We ran PBEsol on HSE06 geometries on an As–Zn defect pair (As_Si–Zn_Si) in diamond cubic silicon (charge +1, spin 1, about C3v symmetry, nucleus: Si with 4 Si at 2.35 to 2.37 Å, 3.86 Å from the atom with the most spin, mean of 6 alike) (remark: the ground state is unsure; probably depends on the cell's size) and found that its integrated spin magnetization in the atom's Voronoi volume is 0.032 electrons.
When an interstitial Ni atom in 4H-silicon carbide (P63mc) (4H polytype, charge +1, spin 1/2, about Cs symmetry, nucleus: C with 4 Si at 1.85 to 2.00 Å and 1 Ni at 1.95 Å, 1.95 Å from the atom with the most spin, mean of 2 alike) is calculated with r2SCAN on HSE06 geometries, the integrated spin magnetization in the atom's Voronoi volume is 0.055 electrons.
When the O self-interstitial in HfO2 (hafnium oxide) (Pca21) (charge -1, spin 1/2, about C1 symmetry, nucleus: Hf with 8 O at 2.05 to 2.32 Å, 4.31 Å from the atom with the most spin) is calculated with HSE06 (remark: this charge is never the stable one; the electron may be partly the host's own), the integrated spin magnetization in the atom's Voronoi volume is 0.018 electrons, the p contribution to the site's PAW-sphere spin magnetisation is 0.002 electrons and the d-orbital spin population in the atom's PAW sphere is 0.015 electrons.